PBE+D3(BJ) predicts that bismuth telluride (Bi2Te3) (R-3m) (+1.6% equibiaxial strain in (0001)) has a lowest optical phonon frequency at Γ (imaginary shown as negative) of 41.96 cm⁻¹.

SevenNet-0 (machine-learned potential) gives Ti4CrFe2Co (R3m) a lowest optical phonon frequency at Γ (imaginary shown as negative) of 89.29 cm⁻¹.

SevenNet-l3i5 (machine-learned potential) predicts that Ag5NiSn2 (Pmm2) has a lowest optical phonon frequency at Γ (imaginary shown as negative) of 32.44 cm⁻¹.

PET-OMat-S (machine-learned potential) predicts that a sheet of Sb2Te3 (-0.8% uniaxial strain along a shortest lattice vector) has a lowest optical phonon frequency at Γ (imaginary shown as negative) of 44.52 cm⁻¹.

PET-OMat-S (machine-learned potential) gives Cu4GaAsO8 (I-4m2) a lowest optical phonon frequency at Γ (imaginary shown as negative) of 99.86 cm⁻¹.

LDA gives zinc-blende GaAs (F-43m) (-0.75% biaxial strain in the (110) plane) a lowest optical phonon frequency at Γ (imaginary shown as negative) of 274.2 cm⁻¹.

MACE-MPA-0 (machine-learned potential) predicts that HgSiN2 (P3m1) has a lowest optical phonon frequency at Γ (imaginary shown as negative) of 57.58 cm⁻¹.

PBE predicts that silicon carbide (SiC) (P6_3/mmc) (+2% [11-20] uniaxial strain) has a lowest optical phonon frequency at Γ (imaginary shown as negative) of 112.2 cm⁻¹.